- InCuO in P2$_{1}$/m: SevenNet-0 (machine-learned potential) (remark: doubtful: it relaxed to a cell whose proportions differ from the given one's by over 8%) bulk modulus 44 GPa
- MoCoFe$_{2}$ in P4/mmm: PBEsol+SOC magnetic moment 0.24 μB per atom
- Ta3VIr2 in Fmm2: DFT-r2SCAN density 16.19 g/cm³, mean distance to the nearest neighbour 2.659 Å, lattice constant a 5.240 Å, lattice constant b 8.667 Å, lattice constant c 8.839 Å, mean distance from the Ir site to its 10 nearest neighbours 2.669 Å
- MnCuZn$_{6}$ in P4/mmm, biaxial ε$_{∥}$ = +2%, (001) plane: PET-OMat-S (machine-learned potential) energy relative to the unstrained cell 2.939 meV/atom, mean in-plane stress, positive in tension 1.459 GPa